Calculated properties

HSE06 predicts that Li4CoFe3(PO4)4 in Pm has a calculated min. direct gap of 3.52 eV.
HSE06 predicts that KLiFeBr4 in I-4 has a highest Fe on-site moment magnitude within atom-centered spheres of 3.57 Bohr magnetons.
r2SCAN gives Pr2Al3Ge4 in Cmce a bare Drude plasma energy of 3.50 eV, a lowest of the three principal unscreened plasma energies of 2.11 eV, a lowest bulk plasmon energy of 15.12 eV, a solar absorptance of an opaque sample of 37 %, a daylight transmittance of a 10 nm film of 13 % and a spectral width of the indefinite-permittivity range of 0.00 eV.
r²SCAN+rVV10 gives GaTh4Se3 in Pm-3m a DOS at the Fermi level (SOC included) of 0.75 per eV per atom.